DFT results

1. Ga3NAsSb [Cm], (010) surface, 7.6 Å film: DFT-r2SCAN CBM depth below vacuum 3.80 eV
2. Y2V2O7 [C2/m], (110) surface plane, 16.0-Å-thick slab: DFT-r2SCAN CBM depth below vacuum 2.85 eV